ThBeSn (P63/mmc); r2SCAN; ΔHf -0.47 eV per atom